Ga2Al2GeO8(001) slab (space group C2/m), slab thickness = 22.9 Å | GGA-PBE | electron affinity (EA): 5.2 eV
Sc2TiSiO7(010) slab (space group Cm), slab thickness = 4.3 Å | HSE | electron affinity (EA): 1.5 eV
CdI2-type HfS2, 2D form, N = 4 layers | optB86b-vdW | electron affinity (EA): 5.4 eV
2H-SnS2 (space group P-3m1), 2D form, N = 2 layers | HSE03 | electron affinity (EA): 5.1 eV [measured: SnS2 (P-3m1): electron affinity = 4.16 eV (single crystal, 300 K, slight surface contamination, possible band bending, XPS and IPES)]